r2SCAN meta-GGA predicts that an O atom (bonded to 2 In, 1 Ga and 1 Zn; 2.91 Å from the defect) at an O vacancy (charge 0; the missing O was bonded to 1 In, 1 Ga and 1 Zn; nearest metals Zn at 1.6 Å, Ga at 1.9 Å, In at 1.9 Å, Ga at 2.6 Å and Ga at 3.0 Å) in amorphous InGaZnO4 (remark: such values missed their lab check; a learned potential made the glass) has a ¹⁷O NMR quadrupolar coupling parameter C_Q of -1.38 MHz and an EFG tensor asymmetry of 0.52.